Cd4STe3 [Amm2, #38] by r2SCAN => lowest ω_opt(Γ) (< 0 if imaginary) 27.71 cm-1
Sr3Ca3Pt3Ag2Au [C2, #5], under biaxial strain of +2.4% in the (100) plane, other dimensions fixed by PET-OMat-S (machine-learned potential) => lowest ω_opt(Γ) (< 0 if imaginary) 44.10 cm-1
Ta2NbW3 [Cmmm, #65] by MACE-MPA-0 (machine-learned potential) => lowest ω_opt(Γ) (< 0 if imaginary) 53.32 cm-1
Cu3VS4 [P-43m, #215] by PBEsol => lowest ω_opt(Γ) (< 0 if imaginary) 65.91 cm-1
SrHfO3 [Cmcm, #63], under biaxial strain of +2% in the (001) plane, other dimensions fixed by PBEsol => lowest ω_opt(Γ) (< 0 if imaginary) -74.39 cm-1, relative permittivity εr (electronic contribution, averaged over directions) 4.470, directionally averaged long-wavelength refractive index 2.114
W6PtAl [Pm-3, #200] by HSE06 => lowest ω_opt(Γ) (< 0 if imaginary) 109.8 cm-1
MnFe5 [F-43m, #216], under 5 GPa pressure by PBEsol => lowest ω_opt(Γ) (< 0 if imaginary) 159.7 cm-1
Mg2AgGaTe4 [I-42m, #121], ε_[001] = +3%, uniaxial by r2SCAN => lowest ω_opt(Γ) (< 0 if imaginary) 41.38 cm-1